DFT results

Formula	System	Theory	Remark	Result
amorphous InGaZnO4 of low density (5.24 g/cm³)	O atom (bonded to 1 Ga and 2 Zn; 3.13 Å from the defect) at interstitial H (charge -1; as H on metal; nearest metals Zn at 1.6 Å, Zn at 1.8 Å, Zn at 3.3 Å, Ga at 3.4 Å and Ga at 3.7 Å)	DFT (r2SCAN)	not checked against measurements; a learned potential made the glass; usually not the lowest form at this charge; without the cell's charged background, about 0.2 eV higher per unit of positive charge; with the core hole its sign may differ	initial-state oxygen 1s core-electron binding energy minus its mean value in the film without defects -0.58 eV; initial-state O 1s core-level binding energy shift relative to the same atom in the defect-free structure -0.21 eV
amorphous In-Ga-Zn-O (In:Ga:Zn = 5:1:3)	O atom (bonded to 1 In, 1 Ga and 2 Zn; 3.17 Å from the defect) at interstitial H (charge +1; as a hydroxyl; nearest metals Zn at 2.2 Å, Ga at 2.5 Å, In at 2.7 Å, In at 2.7 Å and In at 2.7 Å)	DFT (r2SCAN)	not checked against measurements; a learned potential made the glass; the structure isn't a minimum in HSE06; without the cell's charged background, about 0.2 eV higher per unit of positive charge; with the core hole its sign may differ	initial-state oxygen 1s core-electron binding energy minus its mean value in the film without defects 0.22 eV; initial-state O 1s core-level binding energy shift relative to the same atom in the defect-free structure -0.05 eV
amorphous In-Ga oxide (In:Ga = 3:1)	O atom (neighbours In at 2.11 Å (which has 6 O), In at 2.17 Å (6 O), In at 2.17 Å (6 O)), defect-free, quenched sample 4	DFT (r2SCAN)	not checked against measurements; a learned potential made the glass	initial-state oxygen 1s core-electron binding energy minus its mean value in the film without defects -0.25 eV
a-Ga-Zn-O (cation ratio Ga:Zn = 2:1)	O atom (neighbours Ga at 1.90 Å (which has 5 O), Ga at 1.91 Å (3 O), Zn at 1.95 Å (4 O); 2.38 Å from the defect) at an O vacancy holding one H (charge -1; as H on metal; the missing O was bonded to 2 Ga and 1 Zn; nearest metals Ga at 1.4 Å, Zn at 1.5 Å, Ga at 2.1 Å, Zn at 3.1 Å and Ga at 3.3 Å)	DFT (r2SCAN)	not checked against measurements; a learned potential made the glass; metals trap two of the electrons, and in HSE06 such forms are almost never as stable as charge +1; without the cell's charged background, about 0.2 eV higher per unit of positive charge; with the core hole its sign may differ	initial-state oxygen 1s core-electron binding energy minus its mean value in the film without defects -0.57 eV; initial-state O 1s core-level binding energy shift relative to the same atom in the defect-free structure -0.69 eV
amorphous In-Ga-Zn-O (In:Ga:Zn = 1:1:2)	O atom (bonded to 2 In and 1 Ga; 2.68 Å from the defect) at an O vacancy holding one H (charge -1; as H on metal; the missing O was bonded to 1 In, 1 Ga and 2 Zn; nearest metals Zn at 2.1 Å, In at 2.3 Å, Zn at 2.3 Å, Ga at 2.5 Å and Ga at 3.4 Å)	DFT (r2SCAN)	not checked against measurements; a learned potential made the glass; metals trap two of the electrons, and in HSE06 such forms are almost never as stable as charge +1; includes a lasting rearrangement of the glass; without the cell's charged background, about 0.2 eV higher per unit of positive charge; with the core hole its sign may differ	initial-state oxygen 1s core-electron binding energy minus its mean value in the film without defects -0.16 eV; initial-state O 1s core-level binding energy shift relative to the same atom in the defect-free structure -0.25 eV
amorphous In-Zn oxide (In:Zn = 1:3)	O atom (bonded to 2 In and 2 Zn; 3.37 Å from the defect) at an O vacancy (charge 0; the missing O was bonded to 4 Zn; nearest metals Zn at 1.5 Å, Zn at 1.9 Å, Zn at 2.2 Å, Zn at 2.3 Å and Zn at 3.3 Å)	DFT (r2SCAN)	not checked against measurements; a learned potential made the glass; includes a lasting rearrangement of the glass; with the core hole its sign may differ	initial-state oxygen 1s core-electron binding energy minus its mean value in the film without defects -0.02 eV; initial-state O 1s core-level binding energy shift relative to the same atom in the defect-free structure 0.00 eV
amorphous In-Ga-Zn-O (In:Ga:Zn = 2:2:1)	O atom (bonded to 2 In and 1 Ga; 3.60 Å from the defect) at interstitial H (charge -1; as a hydroxyl; nearest metals Ga at 2.3 Å, In at 2.6 Å, In at 2.7 Å, Ga at 2.7 Å and In at 2.9 Å)	DFT (r2SCAN)	not checked against measurements; a learned potential made the glass; the structure isn't a minimum in HSE06; metals trap two of the electrons, and in HSE06 such forms are almost never as stable as charge +1; without the cell's charged background, about 0.2 eV higher per unit of positive charge; with the core hole its sign may differ	initial-state oxygen 1s core-electron binding energy minus its mean value in the film without defects 0.04 eV; initial-state O 1s core-level binding energy shift relative to the same atom in the defect-free structure -0.02 eV
amorphous In-Ga-Zn-O (In:Ga:Zn = 2:1:3)	O atom (neighbours Ga at 1.89 Å (which has 5 O), Zn at 1.96 Å (4 O), Zn at 2.02 Å (4 O)), quenched structure 1, no defects	DFT (r2SCAN)	not checked against measurements; a learned potential made the glass	initial-state oxygen 1s core-electron binding energy minus its mean value in the film without defects 0.17 eV
amorphous In-Ga-Zn-O (In:Ga:Zn = 3:1:2)	O atom (bonded to 1 In and 3 Zn; 3.95 Å from the defect) at an O vacancy (charge 0; the missing O was bonded to 1 In, 1 Ga and 2 Zn; nearest metals Ga at 1.8 Å, Zn at 1.9 Å, Zn at 2.4 Å, In at 2.5 Å and In at 3.4 Å)	DFT (r2SCAN)	not checked against measurements; a learned potential made the glass; with the core hole its sign may differ	initial-state oxygen 1s core-electron binding energy minus its mean value in the film without defects 0.47 eV; initial-state O 1s core-level binding energy shift relative to the same atom in the defect-free structure 0.15 eV
a-In-Zn-O (cation ratio In:Zn = 1:1)	O atom (bonded to 3 In; to 4 In without the defect; 3.47 Å from the defect) at an O vacancy (charge 0; the missing O was bonded to 3 In and 1 Zn; nearest metals In at 2.0 Å, In at 2.4 Å, Zn at 2.6 Å, In at 2.8 Å and Zn at 3.4 Å)	DFT (r2SCAN)	not checked against measurements; a learned potential made the glass; with the core hole its sign may differ	initial-state oxygen 1s core-electron binding energy minus its mean value in the film without defects 0.14 eV; initial-state O 1s core-level binding energy shift relative to the same atom in the defect-free structure -0.59 eV
a-In-Zn-O (cation ratio In:Zn = 1:2)	O atom (bonded to 1 In and 3 Zn; 3.57 Å from the defect) at interstitial H (charge -1; as H on metal; nearest metals Zn at 1.6 Å, Zn at 1.8 Å, Zn at 2.3 Å, Zn at 3.1 Å and In at 3.3 Å)	DFT (r2SCAN)	not checked against measurements; a learned potential made the glass; usually not the lowest form at this charge; includes a lasting rearrangement of the glass; without the cell's charged background, about 0.2 eV higher per unit of positive charge; with the core hole its sign may differ	initial-state oxygen 1s core-electron binding energy minus its mean value in the film without defects -0.30 eV; initial-state O 1s core-level binding energy shift relative to the same atom in the defect-free structure -0.13 eV
amorphous In-Ga oxide (In:Ga = 1:5)	O atom (bonded to 3 Ga; 3.36 Å from the defect) at interstitial H (charge +1; as a hydroxyl; nearest metals Ga at 2.4 Å, Ga at 2.6 Å, In at 2.7 Å, Ga at 2.9 Å and Ga at 3.6 Å)	DFT (r2SCAN)	not checked against measurements; a learned potential made the glass; without the cell's charged background, about 0.2 eV higher per unit of positive charge; with the core hole its sign may differ	initial-state oxygen 1s core-electron binding energy minus its mean value in the film without defects -0.17 eV; initial-state O 1s core-level binding energy shift relative to the same atom in the defect-free structure 0.05 eV
amorphous In-Ga-Zn-O (In:Ga:Zn = 1:2:1)	O atom (of a hydroxyl; neighbours Ga at 2.15 Å (which has 5 O), In at 2.19 Å (6 O), In at 2.27 Å (3 O); H at 0.969 Å; 0.97 Å from the defect) at interstitial H (charge -1; as a hydroxyl; nearest metals In at 2.6 Å, Ga at 2.6 Å, In at 2.6 Å, Ga at 2.9 Å and Ga at 3.3 Å)	DFT (r2SCAN)	not checked against measurements; a learned potential made the glass; metals trap two of the electrons, and in HSE06 such forms are almost never as stable as charge +1; includes a lasting rearrangement of the glass; without the cell's charged background, about 0.2 eV higher per unit of positive charge; with the core hole its sign may differ	initial-state oxygen 1s core-electron binding energy minus its mean value in the film without defects 0.87 eV; initial-state O 1s core-level binding energy shift relative to the same atom in the defect-free structure 1.24 eV
amorphous In-Ga-Zn-O (In:Ga:Zn = 4:1:1)	O atom (bonded to 2 Ga and 1 Zn; 3.31 Å from the defect) at an O vacancy (charge +2; the missing O was bonded to 3 In and 1 Ga; nearest metals Ga at 1.6 Å, In at 2.1 Å, In at 2.5 Å, In at 2.8 Å and In at 3.3 Å)	DFT (r2SCAN)	not checked against measurements; a learned potential made the glass; without the cell's charged background, about 0.2 eV higher per unit of positive charge; with the core hole its sign may differ	initial-state oxygen 1s core-electron binding energy minus its mean value in the film without defects -0.04 eV; initial-state O 1s core-level binding energy shift relative to the same atom in the defect-free structure -0.31 eV